Calculated properties

ScMnSb$_{2}$ (P$\bar{3}$m1) by DFT-PBEsol => bulk modulus K 72 GPa
NbSbO$_{5}$ (P4/nmm) by PET-MAD-S 1.6 (machine-learned potential) => bulk modulus K 101 GPa
Au$_{5}$PtRhFe (Pmm2) by DFT-PBEsol => bulk modulus K 192 GPa
CoIrNi4Zn2C2 (I4/mmm) by PET-OMat-S (machine-learned potential) => bulk modulus K 207 GPa
SiGe (I-4) by DFT-r2SCAN => bulk modulus K 85 GPa
NiCoP (P4/nmm) by MACE-MPA-0 (machine-learned potential) => bulk modulus K 215 GPa
Ti$_{2}$Co$_{3}$Si (P$\bar{3}$m1) by PET-OMat-S (machine-learned potential) => bulk modulus K 181 GPa
AlCu$_{2}$Sc$_{2}$ (P4/mbm) by PET-MAD-S 1.6 (machine-learned potential) => bulk modulus K 79 GPa